Within DFT (LDA), GeBi2Sb2Te7 in P-3m1 (+3% biaxial strain in the (0001) plane, other dimensions held) is found to have an elastic strain energy of 18.66 meV atom⁻¹ and an avg. in-plane stress (+ = tension) of 2.979 GPa. Within HSE06@PBE, Al2SeS in P-6m2 is found to have a computed band gap of 2.02 eV.